[LDA] LiF: shear modulus (Hill average) = 62.28 GPa, Young's modulus (Hill average) = 150.8 GPa, elastic constant C11 = 159.5 GPa, elastic constant C12 = 50.61 GPa, elastic constant C44 = 68.13 GPa [measured: shear modulus = 45 GPa, Young's modulus = 112 GPa, C11 = 113.97 GPa (NaCl type, single crystal, 298 K), C12 = 47.6 GPa (295 K), C44 = 63.5 GPa (NaCl structure, single crystal, 298 K, adiabatic, ultrasonic)]
[PET-OMat-S (machine-learned potential)] HfZr5O6 (space group P-6): shear modulus (Hill average) = 113.5 GPa, Young's modulus (Hill average) = 273.2 GPa, elastic constant C11 = 268.4 GPa, elastic constant C12 = 38.28 GPa, elastic constant C13 = 123.7 GPa, elastic constant C33 = 317.6 GPa